Calculated properties

Task: estimate the rVV10 result for CH₇N₇O₄ in Pc, #7 (-0.75% (001) biaxial strain) (remark: doubtful).
Answer: CBM effective mass 5.63 m_e